Calculated properties

* amorphous InGaZnO4, O atom (bonded to 1 In, 1 Ga and 1 Zn; to 1 In, 2 Ga and 1 Zn without the defect; 3.22 Å from the defect) at interstitial H (charge -1; as a hydroxyl; nearest metals Zn at 2.2 Å, Zn at 2.3 Å, Ga at 2.4 Å, In at 2.7 Å and In at 3.0 Å): r²SCAN (remark: such values missed their lab check; a learned potential made the glass; it may ionize in a larger cell; metals trap two of the electrons, and in HSE06 such forms are almost never as stable as charge +1; includes a lasting rearrangement of the glass) ¹⁷O quadrupole coupling constant (C_Q) -4.01 MHz, EFG asymmetry parameter η 0.71